Relaxed structures from a DFT study of the gas-phase abstraction Rh(EtCp)(CO)2 + OH → Rh(cyclo[C(CHCH3)CHCHCHCH])(CO)2 + H2O

They can include metastable forms and fragments. Learned potentials proposed many of the starting structures.

The reactants' complex (9 C, 10 H, 3 O and 1 Rh atoms, doublet), relaxed in ωB97X-D3(BJ):
23
pbc="F F F"
Rh 0.482 1.083 -0.715
C -1.967 -1.742 0.706
H -2.482 -2.693 0.502
H -2.311 -1.005 -0.035
H -2.271 -1.409 1.712
C -0.457 -1.917 0.594
H -0.105 -2.679 1.313
H -0.209 -2.273 -0.417
C 0.32 -0.656 0.834
C -0.159 0.575 1.361
H -1.165 0.756 1.736
C 0.954 1.507 1.477
H 0.903 2.508 1.903
C 2.08 0.895 0.916
H 3.073 1.331 0.813
C 1.667 -0.411 0.433
H 2.317 -1.141 -0.05
C -0.731 2.443 -1.21
O -1.47 3.266 -1.484
C 1.389 1.089 -2.407
O 1.917 1.044 -3.411
O -0.512 -0.502 -2.069
H -1.262 -0.07 -2.5
